Calculated properties

ZrSe2I2 (No. 12), -1% (001) biaxial strain
functional: HSE06+D3(BJ)
lowest Γ-point phonon frequency excluding acoustic modes (imaginary reported as negative): 51.70 cm-1

HfTaSi2CGe3 (No. 8)
functional: HSE06 hybrid DFT
near-Fermi-level density of states (DOS, window half-width ≈ 0.2 eV): 0.305 states/eV per atom

MgZn2SSe2 (No. 119)
functional: PET-OMAD-S (machine-learned potential)
bulk modulus B0: 60 GPa

ScTiW4 (No. 216)
functional: AM05
near-Fermi-level density of states (DOS, window half-width ≈ 0.2 eV): 0.740 states/eV per atom

Ca2Ge4AsP3 (Pm)
functional: HSE06 hybrid DFT
calculated VBM–CBM gap: 0.00 eV

Mg2CdHgTe4 (No. 156), +1% (0001) biaxial strain
functional: r2SCAN meta-GGA
E_strain: 1.500 meV/atom
average in-plane stress (σxx + σyy)/2 (tensile > 0): 0.688 GPa

SrPtO3 (No. 74)
functional: HISS
effective mass of electrons: 0.49 m_0

NbHfAl (No. 74)
functional: r2SCAN meta-GGA
remark: doubtful: two programs disagree under PBEsol
cell length b: 5.421 angstrom

HfZrS3Se (Pm), +2% uniaxial strain along [001], other dimensions held
functional: DSH
calculated VBM–CBM gap: 1.85 eV

Fe2CuAl3 (No. 123), +0.75% [110] uniaxial strain
functional: r2SCAN meta-GGA
remark: doubtful: the cells may be in different spin or electronic states, so their differences needn't come from the stated change
average volume per atom: 12.4 Å³/atom

BaLaZr2O6 (P4/mmm)
functional: MACE-MPA-0 (machine-learned potential)
elastic constant C44: 50.42 GPa
polycrystalline Poisson's ratio ν (Hill average): 0.314
polycrystalline P-wave velocity: 6.309 km s⁻¹
polycrystalline transverse sound velocity: 3.286 km s⁻¹
θD from elastic constants: 445.4 K

Mg6S5Se (No. 164)
functional: HSE06 hybrid DFT
calculated VBM–CBM gap: 2.92 eV

GaPSe4 (P-42c)
functional: HSE06+D3
average volume per atom: 28.7 Å³/atom

Cd3STeSe (No. 8)
functional: r2SCAN meta-GGA
average volume per atom: 29.6 Å³/atom

NbSbP2O10 (No. 99), +1.6% (001) biaxial strain
functional: r2SCAN meta-GGA
unit-cell parameter a: 6.544 angstrom
unit-cell parameter c: 3.906 angstrom
crystal density: 4.334 g cm⁻³
avg. NN distance rNN: 1.631 angstrom
minimum distance from Nb to its nearest neighbors: 1.782 angstrom
maximum first-shell Nb–neighbour separation r_max: 2.125 angstrom

AgAlS2 (P3m1), +1% biaxial strain in the (10-10) plane, other dimensions held
functional: r2SCAN meta-GGA
E_strain: 2.332 meV/atom
average in-plane stress (σxx + σyy)/2 (tensile > 0): 1.995 GPa